## wurtzite-structure GaN with 16.7% of its cation sites occupied by B, (0001) thin film, in-plane biaxial strain -2%, one Ga40B8N48 quasirandom supercell, homogeneous ferroelectric switching along the path through the planar h-BN-like configuration
LDA results
remark: not checked against measurements
switching barrier: 483.4 meV per formula unit
energy of the reversed state relative to the start, with the dopants left in place: 4.1 meV per formula unit

## Gd-doped polar orthorhombic Hf0.5Zr0.5O2 (Pca2₁) with Gd on 6.25% of cation sites and charge-compensating vacancies on 1.56% of O sites, (111) epitaxial film, biaxial strain of 0%, alloy modelled by one Hf15Zr15Gd2O63 SQS, spatially uniform switching via a tetragonal structure
r²SCAN+rVV10 results
remark: not checked against measurements
switching barrier: 51.9 meV per formula unit
energy of the reversed state relative to the start, with the dopants left in place: 22.1 meV per formula unit
spontaneous polarization (half the charge switched along c): 48.8 μC/cm²
spontaneous polarization (normal to the film): 28.4 μC/cm²

## wurtzite-structure AlN with 33.3% of its cation sites occupied by Sc, film orientation (0001), -3% biaxial strain, single quasi-random Al32Sc16N48 supercell, lowest unconstrained path located for switching 48 formula units
LDA results
remark: not checked against measurements
switching barrier: 73.8 meV per formula unit

## wurtzite Al0.75Sc0.25N with Ga on 8.33% of the cation sites, (0001) film at -2% biaxial strain, one quasi-random Al32Sc12Ga4N48 cell, lowest unconstrained path found for polarization reversal in 48 formula units
r2SCAN results
remark: not checked against measurements
switching barrier: 81.4 meV per formula unit

## ZrO2:Ti (Pca2₁, Ti on 6.25% of cation sites), film orientation (111), -3% biaxial strain, single quasi-random Zr30Ti2O64 supercell, lowest unconstrained path located for switching 32 formula units
r2SCAN results
remark: not checked against measurements; the path passes a structure below both polar states
switching barrier: 14.6 meV per formula unit

## Zr-doped Pca21 HfO2, 75% of cation sites, with (100)-layered dopants occupying adjacent cation planes in sequence, Zr24Hf8O64 simulation cell under stress-free conditions, homogeneous 180° switching through the Pbcm structure with oxygen crossing the metal-atom planes
r2SCAN results
remark: not checked against measurements
switching barrier: 151.8 meV per formula unit
energy of the reversed state relative to the start, with the dopants left in place: 0.0 meV per formula unit
spontaneous polarization (half the charge switched along c): 68.0 μC/cm²

## polar orthorhombic (Pca21) Hf0.5Zr0.5O2 with Sc on 12.5% of the cation sites and compensating vacancies on 3.12% of the O sites, stress-free, one quasi-random Hf14Zr14Sc4O62 cell, uniform polarization reversal with oxygen crossing the cation planes, through Pbcm
r²SCAN+rVV10 results
remark: not checked against measurements
switching barrier: 178.8 meV per formula unit
energy of the reversed state relative to the start, with the dopants left in place: 15.2 meV per formula unit
spontaneous polarization (half the charge switched along c): 73.2 μC/cm²

## wurtzite GaN with Sc on 41.7% of the cation sites, (0001) film at -3% biaxial strain, one quasi-random Ga28Sc20N48 cell, uniform polarization reversal through the layered hexagonal structure
r²SCAN+rVV10 results
remark: not checked against measurements
switching barrier: 464.6 meV per formula unit
energy of the reversed state relative to the start, with the dopants left in place: -1.4 meV per formula unit